Formula  Symmetry  Method  Sb 5p PDOS per atom integrated over occupied states  DOS-weighted average of E − EF over occupied Sb 5p states [eV]  As 4s PDOS per atom integrated over occupied states  DOS-weighted average of E − EF over occupied As 4s states [eV]  As 4p PDOS per atom integrated over occupied states  DOS-weighted average of E − EF over occupied As 4p states [eV]
monoclinic BiSbAs  C2/m  r²SCAN+rVV10  3.1  -3.72  1.8  -10.98  3.5  -3.20